Compound, Space group, System, Theory, Remark, ΔEf [eV]
Hg1 Mn1 Se2, "P6_3/mmc, no. 194", "neutral missing selenium atom, pure-element reservoirs, 32-atom supercell", r2SCAN+rVV10, -, 1.26
Ag2 Sb1 Sc1, "P4/mmm, no. 123", "neutral missing antimony atom, pure-element reservoirs, 32-atom supercell", HSE06 hybrid DFT, doubtful: it includes the strain energy of another functional's geometry, 2.69
Cu2 Ga1 Te4 Zn1, "I-42m, no. 121", "neutral missing copper atom, pure-element reservoirs, 32-atom supercell", MACE-MPA-0 (machine-learned potential), -, 0.98
Pd3 Pt4 Ru1, "I4/mmm, no. 139", "neutral missing palladium atom (next to 8 Pt and 4 Ru), pure-element reservoirs, 32-atom supercell", r2SCAN+SOC, doubtful: it includes the strain energy of another functional's geometry, 0.93
Y6C2N, C2/m, "neutral C vacancy, 36-atom cell, from the pure elements", PET-MAD-S 1.6 (machine-learned potential), -, 2.21
Ba2FeTaO6, Fm-3m, "neutral Fe-on-Ta antisite, 40-atom cell, from the pure elements", MS-B86bl, not the ground state; doubtful: it includes the strain energy of another functional's geometry, 6.74
Ge1 Hf2 O8 Sn1, "C2/m, no. 12", "neutral missing oxygen atom (next to 1 Ge and 2 Hf), pure-element reservoirs, 36-atom supercell", LAK, doubtful: it includes the strain energy of another functional's geometry, 5.65
Al1 In1 N4 Sc2, "P4/mmm, no. 123", "neutral scandium antisite on the aluminum site, pure-element reservoirs, 32-atom supercell", HSE06 hybrid DFT, doubtful: it includes the strain energy of another functional's geometry, -2.25
Ti4Mo3Al9, P4/mmm, "neutral Ti vacancy (site 3 of 3), 32-atom cell, from the pure elements", MACE-MPA-0 (machine-learned potential), -, 1.70
F3 Pd1 Tl1, "Pm-3m, no. 221", "neutral thallium antisite on the palladium site, pure-element reservoirs, 40-atom supercell", DFT (PBEsol), -, -1.63
Cs1 F6 Hg1 Rb1, "P3m1, no. 156", "neutral interstitial oxygen, pure-element reservoirs, 27-atom supercell", MACE-MPA-0 (machine-learned potential), -, 1.50
PtCuAl2, Fm-3m, "neutral Pt vacancy, 32-atom cell, from the pure elements", TM, -, 2.89
V2SnO6, P-31m, "neutral V vacancy, 27-atom cell, from the pure elements", r2SCAN+rVV10, doubtful: it includes the strain energy of another functional's geometry, 5.32
TaNi, P4/mmm, "neutral B interstitial, 32-atom cell, Ni-rich", PET-OMat-S (machine-learned potential), -, 0.35
Cu6BiO8, Fm-3m, "neutral Cu interstitial, 30-atom cell, from the pure elements", r2SCAN+D3(BJ), -, 1.92
N1 O3 Zr8, "C2/m, no. 12", "neutral oxygen interstitial, pure-element reservoirs, 36-atom supercell", r2SCAN meta-GGA, -, -5.06